amorphous Si4O5N2, reaction Si-O + H2 → Si-H + H-O of one molecule with one Si-O bond, at one 1.63 Å bond picked as typical, with the attacked Si bonded to 2 O and 2 N, and the leaving O to 2 Si at an angle of 152° to the bond, before the molecule comes by r2SCAN+rVV10 (remark: a learned potential made the glass) → atoms-in-molecules (AIM) charge on the Si undergoing attack 3.18 e, Bader charge of the leaving oxygen -1.65 e
amorphous hydrogenated silicon-rich nitride (SiN:H) with 13 atomic percent hydrogen (simulation cell Si52N56H16), reaction Si-Si + HCl → Si-Cl + H-Si of one molecule with one Si-Si bond, transition state at a representative Si–Si bond (2.44 Å), attacked Si environment 3 N + 1 Si, leaving Si environment 3 N + 1 Si at 90°, 114° and 119° to the bond by r2SCAN+rVV10 (remark: the glass is a bond-switching model) → atoms-in-molecules (AIM) charge on the Si undergoing attack 2.36 e, Bader charge of the leaving silicon 2.28 e, Bader charge of the chlorine from the molecule -0.41 e, Bader charge q(H) of the transferred atom 0.23 e
Si40C44H60 model of a-SiC:H at 42 at% H, reaction Si-H + H2S → Si-SH + H2 of one molecule with one Si-H bond, at one 1.48 Å bond picked as typical, with the attacked Si bonded to 1 H, 1 C and 2 Si, and the leaving H to 1 Si, at the transition state by r2SCAN+rVV10 (remark: the glass is a bond-switching model) → atoms-in-molecules (AIM) charge on the Si undergoing attack 0.55 e, Bader charge of the leaving hydrogen -0.05 e, Bader charge of the sulfur from the molecule -0.41 e, Bader charge q(H) of the transferred atom 0.02 e
amorphous SiO2 with one OH group per six Si atoms (Si36O75H6 model), reaction Si-OH + H2S → Si-SH + H2O of one molecule with one Si-OH bond, at one 1.62 Å bond picked for a low product, with the attacked Si bonded to 4 O, and the leaving O to 1 H and 1 Si at an angle of 118° to the bond, at the transition state by r2SCAN+rVV10 (remark: the glass is a bond-switching model) → atoms-in-molecules (AIM) charge on the Si undergoing attack 3.15 e, Bader charge of the leaving oxygen -1.42 e, Bader charge of the sulfur from the molecule -0.56 e, Bader charge q(H) of the transferred atom 0.57 e
methylated silica glass (SiCOH) with three Si atoms per methyl group (simulation cell Si30C10O55H30), reaction Si-O + CH3OH → Si-OCH3 + H-O of one molecule with one Si-O bond, at the saddle point for breaking a typical 1.6 Å bond between the Si under attack (4 O neighbors) and the leaving O (2 Si neighbors, bond angle 147°) by r2SCAN+rVV10 (remark: the glass is a bond-switching model; leaves out any barrier to the bond's final parting) → atoms-in-molecules (AIM) charge on the Si undergoing attack 3.26 e, Bader charge of the leaving oxygen -1.54 e, Bader charge of the oxygen from the molecule -1.34 e, Bader charge q(H) of the transferred atom 0.64 e